Crystal & System & Method & Remark & E(lowest split CBM level, doped) − E_CBM(undoped) [eV] & Spectral weight of the lowest level of the split conduction band edge [%] & Energy shift on doping of the second-lowest component of the split conduction band minimum [eV] & CB-edge spectral weight in the 2nd-lowest split level [%] & Doping-induced shift of the third-lowest sublevel of the split conduction band edge [eV] & Spectral weight of the third-lowest level into which the conduction band edge splits [%] \\
\hline
4H-SiC (P63mc) with Bi on 1.56% of the Si sites (7.6×10²⁰ cm⁻³) & periodic array of neutral dopants, site beside 4 C (quasi-cubic), at the undoped r2SCAN lattice, site symmetry 3m, no spin-orbit coupling & TASK on r2SCAN geometries & not checked against measurements; another form is close in energy, and other methods may prefer it & -0.564 & 10 & -0.045 & 66 & 0.087 & 19 \\